DFT results

- ScGaO3 (P63cm): MACE-MPA-0 (machine-learned potential) formation energy -2.9 eV atom⁻¹